DFT results

[r²SCAN molecular dynamics] graphite (0001), one impact of a neutral 14 eV Ar atom, incident angle 45° (0° = normal), undeflected path 1.90 Å from one C and 1.47 Å from a second, both in the top layer, sample at 0 K, depths referenced to the topmost host atom, negative outward (remark: one trajectory, not a mean): projectile dNN (t = 46.1 fs) = 2.17 Å, projectile dNN (t = 58.3 fs) = 2.68 Å, projectile dNN (t = 70.2 fs) = 2.92 Å, projectile dNN (t = 82 fs) = 3.13 Å, projectile dNN (t = 93.7 fs) = 3.51 Å, projectile dNN (t = 105.5 fs) = 3.77 Å
[r²SCAN molecular dynamics] uncovered Pt(111) substrate, one impact of a neutral 14.3 eV Xe atom, incident angle 45° (0° = normal), undeflected path 0.92 Å from one Pt and 1.05 Å from a second, both in the top layer, sample at 0 K, depths referenced to the topmost host atom, negative outward (remark: one trajectory, not a mean): projectile dNN (t = 87.2 fs) = 1.95 Å, projectile dNN (t = 94.9 fs) = 2.04 Å, projectile dNN (t = 139.2 fs) = 3.17 Å, projectile dNN (t = 180.9 fs) = 3.49 Å, projectile dNN (t = 201.6 fs) = 3.81 Å, projectile dNN (t = 243.4 fs) = 4.68 Å
[r²SCAN molecular dynamics] uncovered W(100) substrate, one impact of a neutral 8 eV He atom, incidence: normal, impact parameters: 1.86 Å and 1.99 Å (two first-layer W atoms), slab temperature: 0 K, depth origin: topmost host atom, positive downward (remark: one trajectory, not a mean): projectile dNN (t = 0.7 fs) = 3.50 Å, projectile dNN (t = 4 fs) = 2.97 Å, projectile dNN (t = 7.4 fs) = 2.50 Å, projectile dNN (t = 10.9 fs) = 2.12 Å, projectile dNN (t = 14.7 fs) = 1.89 Å, projectile dNN (t = 19.3 fs) = 1.59 Å
[r²SCAN molecular dynamics] bromine-terminated silicon (100) in the 2×1 reconstruction (one Br at each end of every dimer), one impact of a neutral 15 eV Ar atom, incident along the normal, aimed at a point 0.1 Å from the middle of the widest gap between the top atoms, on a line that passes 1.90 Å from Si 1.2 Å below the top and 0.15 Å from Si 2.5 Å below the top, slab at 0 K, depths below the host's highest atom, negative above it (remark: one trajectory, not a mean): projectile dNN (t = 49 fs) = 2.93 Å, projectile dNN (t = 57.1 fs) = 2.64 Å, projectile dNN (t = 76.8 fs) = 1.89 Å, projectile dNN (t = 121.8 fs) = 2.72 Å, projectile dNN (t = 289.8 fs) = 2.79 Å, projectile dNN (t = 493.5 fs) = 3.10 Å
[r²SCAN molecular dynamics] rearranged form of amorphous SiO2 with F, one impact of a neutral 35 eV Ar atom, projectile launched perpendicular to the surface, aimed to miss fluorine 1.4 Å deep by 0.56 Å and silicon 2.3 Å deep by 0.92 Å, 0 K substrate, depths taken from the highest host atom, negative above it (remark: one trajectory, not a mean; a learned potential made the glass): projectile dNN (t = 37.8 fs) = 1.95 Å, projectile dNN (t = 53.8 fs) = 2.33 Å, projectile dNN (t = 122.9 fs) = 2.67 Å, projectile dNN (t = 211.4 fs) = 2.95 Å, projectile dNN (t = 327.9 fs) = 2.79 Å, projectile dNN (t = 453.9 fs) = 3.44 Å
[r²SCAN molecular dynamics] fluorinated m-HfO2(-111) slab with F coverage of 18.3 nm⁻², one impact of a neutral 25 eV Ar atom, incident along the normal, aimed at a point 0.1 Å from the highest Hf atom, on a line that passes 0.54 Å from F 1.8 Å above the top and 0.10 Å from Hf at the top, slab at 0 K, depths below the host's highest atom, negative above it (remark: one trajectory, not a mean): projectile dNN (t = 43.4 fs) = 2.22 Å, projectile dNN (t = 61.1 fs) = 2.22 Å, projectile dNN (t = 99.3 fs) = 2.24 Å, projectile dNN (t = 117.3 fs) = 2.69 Å, projectile dNN (t = 132.3 fs) = 2.80 Å, projectile dNN (t = 162.3 fs) = 3.40 Å
[r²SCAN molecular dynamics] uncovered Cu(111) substrate, one impact of a neutral 25 eV H atom, 0° off normal, aimed 0.1 Å from the uppermost Cu, initial line of flight 0.10 Å from top Cu and 1.36 Å from Cu at depth 2.1 Å, T_sub = 0 K, depth w.r.t. the uppermost host atom (+ below, − above) (remark: the pseudopotentials make the closest collision's repulsion too high; one trajectory, not a mean; leaves out the loss to the electrons, which may be larger): projectile dNN (t = 5.3 fs) = 1.75 Å, projectile dNN (t = 6.2 fs) = 2.40 Å